Simulation summary

(11-20)-oriented CaMgTe2 surface [P3m1], 9.5 Å slab by DFT (PBEsol) -> surface formation energy 0.30 J/m^2
Mg3Cd [P63/mmc], (10-11) surface, 7.4 Å film by DFT-LDA (remark: doubtful) -> electronic density of states near the Fermi level (within about 0.2 eV) 0.405 states/eV per atom